First-principles data

Within r2SCAN+rVV10, C3H5F5N2O2V2 (P21) is found to have an electrons per atom (filled shells, N 2p) of 3.1, a band centre from the valence band top (filled shells, N 2p) of -6.58 eV, an electrons per atom (filled shells, H 1s) of 0.5, a band centre from the valence band top (filled shells, H 1s) of -7.67 eV, an electrons per atom (filled shells, F 2p) of 5.6 and a band centre from the valence band top (filled shells, F 2p) of -5.35 eV.